Simulation summary

[r²SCAN] MgO [Fm-3m], Pb on Mg's site, neutral: distance from Pb to O (the 6 nearest O) = 2.33 Å, stretching force constant between Pb and O (the 6 nearest O) = 5.5 eV/Å²